Simulation summary

MACE-MPA-0 (machine-learned potential) gives Cu$_{2}$Ni (space group No. 164) a ΔH$_{f}$ of 0.01 eV/atom.
DFT (PBEsol) predicts that Ni$_{2}$Co$_{2}$CeLa$_{3}$N$_{2}$ (space group No. 69) has a ΔH$_{f}$ of -0.58 eV/atom.
WC predicts that Al$_{3}$PAs$_{2}$ (space group No. 44) has a ΔH$_{f}$ of -0.51 eV/atom.
DFT (PBEsol) predicts that Ni$_{12}$CoFe$_{3}$ (space group No. 123) has a ΔH$_{f}$ of -0.05 eV/atom.
hybrid DFT (HSE06) gives CoZrGe (space group No. 62) (remark: doubtful: it includes the strain energy of another functional's geometry) a ΔH$_{f}$ of -0.57 eV/atom.
r2SCAN+D3(BJ)-ATM predicts that AlYCO (space group No. 166) has a ΔH$_{f}$ of -1.90 eV/atom.
DFT (r2SCAN) predicts that Zn$_{5}$Sc$_{6}$Si (space group No. 65) has a ΔH$_{f}$ of -0.48 eV/atom.
DFT (LDA) predicts that Ni$_{8}$SiGe$_{7}$ (space group No. 146) (remark: doubtful: it includes the strain energy of another functional's geometry) has a ΔH$_{f}$ of -0.22 eV/atom.
MACE-MPA-0 (machine-learned potential) gives monoclinic Ir2CaBaO8 (space group No. 5) a ΔH$_{f}$ of -1.58 eV/atom.
WC predicts that Sr$_{4}$PSbICl (space group No. 10) (remark: doubtful: it includes the strain energy of another functional's geometry) has a ΔH$_{f}$ of -1.52 eV/atom.
SCAN+rVV10 gives TaWAu (space group P4/nmm) (remark: doubtful: it includes the strain energy of another functional's geometry) a ΔH$_{f}$ of -0.11 eV/atom.
DFT (r2SCAN) predicts that SnInNi$_{2}$Cu$_{4}$ (space group No. 74) has a ΔH$_{f}$ of -0.02 eV/atom.